Calculated properties

Ta5Ru6Pt (space group Immm), (010) surface, 10.2 Å film by r2SCAN -> density of states within about 0.2 eV of the Fermi level 0.538 states/eV per atom